First-principles data

## bare Mo(110) versus amorphous HfO2 with 6.7 OH per nm², initial uptake of tetrakis(dimethylamido)hafnium after the inhibitor (dimethylamino)trimethylsilane (100 Pa; a full layer wherever it stays), precursor at 10 Pa
transition-state theory on optB88-vdW//r2SCAN+rVV10 (no better than guessing on published processes) results
remark: r2SCAN+rVV10 missed its lab check on sticking probabilities; first steps on ideal surfaces, not a film's selectivity; one patch of a glass that a learned potential made; the limits are for a further step that takes 1 s or no time; this approach missed its lab check on selectivity; uptake on HfO2 is rough; uptake on Mo(110) may be too high
lower bound on the orders of magnitude by which uptake is faster on Mo(110) than on HfO<sub>2</sub> at 150 °C: -11.8
lower bound on the orders of magnitude by which uptake is faster on Mo(110) than on HfO<sub>2</sub> at 250 °C: -9.3
orders of magnitude by which uptake on Mo(110) is faster than on HfO<sub>2</sub> at 150 °C, upper limit: 1.1
orders of magnitude by which uptake on Mo(110) is faster than on HfO<sub>2</sub> at 250 °C, upper limit: 0.9